Calculated properties

[r2SCAN+rVV10] AlN(0001), with NH2 on three in four of the top Al atoms and NH3 on the rest, reaction RuCpEt(CO)2 → Ru(C5H5)Et(CO)* + CO (RuCpEt(CO)2 = dicarbonyl(cyclopentadienyl)(ethyl)ruthenium), 1.00 nm² cell (remark: the polar slab has an unscreened field): dTS(Ru–N) of the bond formed in the reaction = 3.21 Å, dTS(Ru–C) of the bond cleaved in the reaction = 2.85 Å, lower bound on the imaginary frequency along the reaction coordinate at the transition state = 70 1/cm, ZPE(TS) − ZPE(separated reactants) = -0.08 eV